DFT results

* tetragonal As3In4Se (I-42m, tetragonal): phonons alone in r2SCAN, at 300 K mean free path of electrons at 300 K in r2SCAN, with any correction for spin-orbit coupling 8.8 nm, phonon-limited resistivity at 300 K in r2SCAN, with any correction for spin-orbit coupling 35.08 μΩ cm
* monoclinic N3Ti3Zr (C2/m, monoclinic): r²SCAN volume 11.6 Å³/atom
* orthorhombic AgGe2P3 (Cmc21, orthorhombic): r²SCAN bulk modulus 65 GPa
* trigonal AsCd3InS3 (11-21) surface (P3m1, trigonal): r2SCAN+rVV10 surface energy 0.67 J/m2